Computed values

## the reaction SiBr3Cl* → SiBr2Cl* + Br* on Si-terminated TaSi2(10-12)
harmonic transition-state theory on r2SCAN+rVV10//rev-vdW-DF2 results
remark: the same calculation in rev-vdW-DF2 missed its lab check on barriers
log10 of the forward rate constant in s⁻¹ (200 °C): 8.2
log10 of the forward rate constant in s⁻¹ (300 °C): 9.0
log10 of the forward rate constant in s⁻¹ (400 °C): 9.5
log10 of the backward rate constant in s⁻¹ (300 °C, per site at unit coverages): -2.8
log10 of the reaction probability per collision from the gas (300 °C): -3.9

## gaseous ZrF3, 10 Pa partial pressure, N2 buffer gas at 100 Pa
unimolecular rate theory on ωB97M(2)//PBE0-D3(BJ) results
remark: the same calculation in ωB97M-V missed its lab check on main-group rates; a ground state's spin is unsure
log10 of an upper bound on the total one-step unimolecular decomposition rate in s⁻¹ (100 °C): -78.7
log10 of an upper bound on the total one-step unimolecular decomposition rate in s⁻¹ (200 °C): -59.2
log10 of an upper bound on the total one-step unimolecular decomposition rate in s⁻¹ (300 °C): -46.5
log10 of an upper bound on the total one-step unimolecular decomposition rate in s⁻¹ (400 °C): -37.7

## gaseous TiEtCl, name: chloro(ethyl)titanium
ωB97X-D3(BJ) results
Hirshfeld charge on the Ti atom: 0.41 e
Hirshfeld charge on the ethyl ligand: -0.12 e
Hirshfeld charge on the Cl atom: -0.29 e
Hirshfeld spin population on the Ti atom: 1.92
Hirshfeld spin population on the ethyl ligand: 0.06
Hirshfeld spin population on the Cl atom: 0.02

## an isolated pair of neutral Sc and Fe atoms, lowest electronic state found, relative to the separate atoms
scalar-relativistic r2SCAN results
remark: not checked against measurements
interaction energy (1.1 Å apart): 28.68 eV
interaction energy (1.2 Å apart): 14.78 eV
interaction energy (1.3 Å apart): 6.592 eV
interaction energy (1.4 Å apart): 2.088 eV
interaction energy (1.5 Å apart): -0.125 eV
interaction energy (1.6 Å apart): -1.319 eV

## diamond cubic silicon in Fd-3m, no. 227, zinc on a lattice site neighboring interstitial iron, charge -1, spin 3/2, about C3v symmetry, nucleus: Fe with 1 Zn at 2.46 Å and 9 Si at 2.46 to 2.81 Å, part of the defect and with the most spin
HSE06 results
remark: transition-metal guests' couplings missed their lab check; the orbital term is left out, and may be large
principal ⁵⁷Fe hyperfine value (smallest in size): -7.04 MHz
principal ⁵⁷Fe hyperfine value (middle in size): -17.5 MHz
principal ⁵⁷Fe hyperfine value (largest in size): -17.5 MHz
core-polarization part of the isotropic ⁵⁷Fe hyperfine coupling: -30.4 MHz

## amorphous In-Zn oxide (In:Zn = 1:5), O atom (bonded to 1 In and 3 Zn; 2.60 Å from the defect) at interstitial H (charge -1; as a hydroxyl; nearest metals Zn at 2.3 Å, Zn at 2.3 Å, In at 2.5 Å, Zn at 2.6 Å and Zn at 2.6 Å)
r2SCAN results
remark: such values missed their lab check; a learned potential made the glass; it may ionize in a larger cell; metals trap two of the electrons, and in HSE06 such forms are almost never as stable as charge +1; includes a lasting rearrangement of the glass; the sign means little, as η is near 1
quadrupole coupling C_Q of ¹⁷O: -2.71 MHz
field-gradient asymmetry η: 0.92

## bare Rh(111), C atom (in C5O5W; bonded to O and W, and to 3 Rh of the surface) of the adsorbed product of the step W(CO)5* → W(CO)4* + CO* (earlier: W(CO)6 dissociates at its bond to CO), coverage 1.01 per nm²
PBEsol ΔSCF on r2SCAN+rVV10 geometries results
remark: its lab check passed, but had no case like this; the product may have lower forms
core-level C 1s binding energy (from the Fermi level, calibrated to one measured line): 285.43 eV

## zinc-blende Ge0.5Si0.5, interstitial nickel
r2SCAN with HSE06 band edges results
remark: a lower state may be missing; a further charge may be stable
only stable charge: 0.00 e

## the reaction 3 MoO2Br2(g) + 4 SiHCl3(g) + 4 H2(g) → MoSi2(s) + 2 MoOBr3(g) + 2 SiCl4(g) + 4 HCl(g) + 4 H2O(g)
ωB97M(2) with measured sublimation enthalpies and rev-vdW-DF2's formation energy of the solid results
remark: the same calculation in ωB97M-V missed its lab check
reaction enthalpy at 298 K: 1.32 eV

## the gas-phase dissociative electron attachment e⁻ + HNiPr2 → (CH3)2CHNHCH(CH2)CH3 + H⁻, parent molecule: diisopropylamine
CCSD(T)//ωB97X-D3(BJ) results
remark: not checked against measurements
thermochemical threshold energy at 0 K: 3.59 eV

## Ne–Ni pair (neutral atoms, isolated), different orbitals for different spins, lowest state found
scalar-relativistic PBE0 results
remark: unlike r2SCAN's
net number of unpaired spins (1.6 Å apart): 0.00

## the reaction CNH* → NH* + C* on Si-terminated ZrSi2(021) (axes c < a < b)
harmonic transition-state theory on optB88-vdW//rev-vdW-DF2 results
remark: the same calculation in rev-vdW-DF2 missed its lab check on barriers
log10 of the forward rate constant in s⁻¹ (200 °C): 5.0
log10 of the forward rate constant in s⁻¹ (300 °C): 6.4
log10 of the forward rate constant in s⁻¹ (400 °C): 7.4
log10 of the backward rate constant in s⁻¹ (300 °C, per site at unit coverages): -7.3

## amorphous phase of InGaZnO4 (270 K/ps quench), Ga atom (bonded to 4 O at 1.83 to 1.90 Å), undefected host, quenched structure no. 5
r2SCAN results
remark: such values missed their lab check; a learned potential made the glass
quadrupole coupling C_Q of ⁷¹Ga: 21.4 MHz
field-gradient asymmetry η: 0.86

## amorphous InGaZnO_x (In/Ga/Zn molar ratio 2/3/1), O atom (bonded to 1 In, 1 Ga and 1 Zn; 2.75 Å from the defect) at interstitial H (charge +1; as a hydroxyl; nearest metals In at 2.7 Å, In at 2.8 Å, In at 2.9 Å, In at 2.9 Å and In at 3.0 Å)
HSE06 on r2SCAN geometries results
remark: such values missed their lab check; a learned potential made the glass
quadrupole coupling C_Q of ¹⁷O: 5.50 MHz

## the gas-phase reaction Al(N(CH3)2)2(MeCp) → AlH(N(CH3)2)(MeCp) + CH3NCH2
CCSD(T)//PBE0-D3(BJ) results
remark: the same calculation in ωB97M-V missed its lab check on main-group barriers
activation enthalpy at 298 K (one step): 178.6 kJ/mol

## cubic (B1) Al0.75Sc0.25N with 8.33% cation-site Hf and 8.33% anion-site C substitution, relaxed lattice parameters and positions (zero stress), one Al32Sc12Hf4C4N44 SQS, no configurational averaging
r2SCAN+rVV10 results
remark: the same calculation in HSE06 missed its lab check
theoretical band gap (counting any defect levels): 1.32 eV

## rhodium aluminide in Pm-3m, no. 221, off-center F_Rh
r2SCAN results
remark: not checked against measurements
formation energy relative to that of F's most stable site (extreme Rh-rich limit, where a native defect costs no energy): 0.35 eV
formation energy relative to that of F's most stable site (extreme Al-rich limit, where a native defect costs no energy): 0.00 eV
formation energy relative to that of F's most stable site (chemical potentials midway between their two extremes): 0.00 eV

## amorphous InGaZnO_x (In/Ga/Zn molar ratio 3/1/1), O atom (bonded to 1 In, 1 Ga and 1 Zn; 3.15 Å from the defect) at an O vacancy holding one H (charge +1; as H on metal; the missing O was bonded to 2 In and 2 Zn; nearest metals Zn at 2.0 Å, In at 2.1 Å, In at 2.4 Å, Zn at 2.6 Å and Zn at 3.1 Å)
r2SCAN results
remark: not checked against measurements; a learned potential made the glass; without the cell's charged background, about 0.2 eV higher per unit of positive charge; with the core hole its sign may differ
initial-state O 1s binding-energy shift (relative to its element's mean in the defect-free film): 0.29 eV
initial-state O 1s binding-energy shift (relative to the same atom without the defect): 0.06 eV

## XeF2 on defective single-layer MoS2 (unsupported), with 1 in 16 S sites of the top S layer vacant, undissociated, 0.72 molecules/nm²
r2SCAN+rVV10 results
remark: at best metastable, as a reacted form is lower in r2SCAN+rVV10
net Bader charge on the adsorbate: -0.03 e
vacuum level shift on adsorption: -0.05 eV

## P–Ru pair (neutral atoms, isolated), different orbitals for different spins, lowest state found
scalar-relativistic r2SCAN results
net number of unpaired spins (0.5 Å apart): 3
net number of unpaired spins (0.6 Å apart): 3
net number of unpaired spins (0.7 Å apart): 3
net number of unpaired spins (0.8 Å apart): 3
net number of unpaired spins (0.9 Å apart): 3
net number of unpaired spins (1 Å apart): 1

## Si substituting for Sc at the coincidence interface of Al3Sc(111) with Ti-terminated TiN(111), one solute per 0.87 nm² of interface, lattice-matched at 1:4 surface cells with a 0° twist, mismatch strain of -3.4% and -3.4% taken up by TiN
PBEsol results
remark: not checked against measurements; an idealized interface, with no sites tried inside the TiN
segregation energy from a substitutional site in bulk Al3Sc (negative if bound) (most stable site): -1.79 eV

## bare Ru(0001) surface, reaction SiMe2(C2H4CF3)(NMe2) → C7H15F3NSi* + H* (by C-H scission; SiMe2(C2H4CF3)(NMe2) = (dimethylamino)dimethyl(3,3,3-trifluoropropyl)silane), 1.01 nm² surface unit cell
r2SCAN+rVV10 results
remark: not checked against measurements
reaction energy (from the separated reactants to the adsorbed products, with the surface annealed): -2.45 eV

## bare Cu(111) surface, reaction [C4H10O3P]* + Ru(dmbd)(CO)3 → [C4H10O3P]Ru(dmbd)(CO)2* + CO (Ru(dmbd)(CO)3 = tricarbonyl(2,3-dimethylbutadiene)ruthenium) at a full inhibitor layer of butylphosphonic acid (bound by BuPO3H2 → PC4H10O3* + ½ H2; 5.4 per nm²), less one molecule per cell,, supercell area 1.48 nm², p_gas = 10 Pa
transition-state theory on optB88-vdW//r2SCAN+rVV10 results
remark: not checked against measurements; from a constrained structure, not a true saddle; the reference layer relaxed to a lower form; with estimated vibrations
log10 of the rate constant of the reaction from the adsorbed state in s⁻¹ (250 °C): -20.8

## wurtzite Al0.75Sc0.25N with Be on 18.8% of the cation sites and compensating vacancies on 6.25% of the N sites, stress-free, one quasi-random Al27Sc12Be9N45 cell
PBEsol results
remark: the same calculation in r2SCAN+rVV10 missed its lab check
optical permittivity perpendicular to c: 5.23
optical permittivity along c: 5.55

## Si(110)–SiO2 interface model 2, O atom (bonded to 2 Si at 1.61 to 1.68 Å with an angle of 152°; 3.5 Å from the defect's centre; at the interface) at a Si dangling bond (backed by three Si, a centre of the Pb family) (charge -1; 0.9 Å into the Si from the interface) in a stack
r2SCAN ΔSCF on HSE06 geometries results
remark: atoms' shifts narrowly missed their lab check; one small model of the interface
core-level O 1s binding-energy shift (relative to the mean line inside the amorphous SiO2 without the defect): -1.53 eV

## gaseous IrCp(CO)(OH2), name: aqua(carbonyl)(cyclopentadienyl)iridium
PBE0-D3(BJ)//ωB97X-D3(BJ) results
remark: not checked against measurements
vertical ionization energy: 6.38 eV
adiabatic ionization energy: 6.20 eV
vertical electron affinity: 0.23 eV
adiabatic electron affinity (the anion is in loosely held pieces): 1.32 eV
anion vertical detachment energy (the anion is in loosely held pieces): 2.15 eV

## amorphous In-Ga-Zn oxide (In:Ga:Zn = 5:1:6), O atom (bonded to 1 In and 3 Zn; 3.11 Å from the defect) at an O vacancy (charge +2; the missing O was bonded to 4 In; nearest metals In at 1.7 Å, In at 2.1 Å, In at 2.3 Å, In at 2.5 Å and Zn at 3.2 Å)
r2SCAN results
remark: not checked against measurements; a learned potential made the glass; includes a lasting rearrangement of the glass; without the cell's charged background, about 0.2 eV higher per unit of positive charge; with the core hole its sign may differ
initial-state O 1s binding-energy shift (relative to its element's mean in the defect-free film): 0.47 eV
initial-state O 1s binding-energy shift (relative to the same atom without the defect): 0.11 eV

## Mg substituting for Al in amorphous Al2O3 sandwiched between Mo(110) electrodes, 2.9 Å off the electrode's outermost plane at interface 1, site: 4 O, 8.9×10¹³ per cm²
r2SCAN results
remark: one site in one model; includes another atom's leaving its site; includes a wider rearrangement of the stack; not checked against measurements
formation energy at the electrode's Fermi level (against hcp Mg and fcc Al): -0.02 eV

## PH3 adsorbed on Co/Si-terminated CoSi2(110)
rev-vdW-DF2 results
shortest bond from adsorbate P to surface Co: 2.19 Å
longest P-H bond length within the adsorbate: 1.43 Å

## O_i in a TiN(001)/a-HfO2/TiN(001) stack with 5.2 extra O atoms/nm², in the electrode, 2.3 Å from interface 1, 8.6×10¹³ cm⁻²
PBEsol results
remark: one site in one model; the defect moves or rebonds away from this site; not checked against measurements
formation energy at the electrode's Fermi level (against O2 molecules): 0.32 eV

## amorphous In-Ga-Zn oxide (In:Ga:Zn = 1:4:1), O atom (neighbours Ga at 1.82 Å (which has 4 O), Ga at 1.93 Å (3 O), In at 2.18 Å (5 O); 3.2 Å from the defect) at an O vacancy (charge +1; the missing O was bonded to 1 In and 3 Ga; nearest metals Ga at 1.8 Å, Ga at 2.1 Å, Ga at 2.5 Å, In at 2.5 Å and Ga at 3.2 Å)
HSE06 on r2SCAN geometries results
remark: not checked against measurements; a learned potential made the glass; this form is never the stable one in HSE06
isotropic ¹⁷O hyperfine coupling: -59.5 MHz
principal ¹⁷O hyperfine value (smallest in size): -46.3 MHz
principal ¹⁷O hyperfine value (middle in size): -47.2 MHz
principal ¹⁷O hyperfine value (largest in size): -85.0 MHz

## the aqueous cleavage of the Sb-O bond of Sb(OH)2-OSb(OH)2 (a cluster model of the native oxide of a III-V compound of Sb) by water, 3 further explicit waters, in pure water, associative path
ωB97M-V/SMD//B3LYP-D4 results
remark: this method missed its lab check; no saddle was found, so a constrained structure stands in for it
electronic energy of the fourth transition state relative to the separated reactants (Sb-O breaks): -25.2 kJ/mol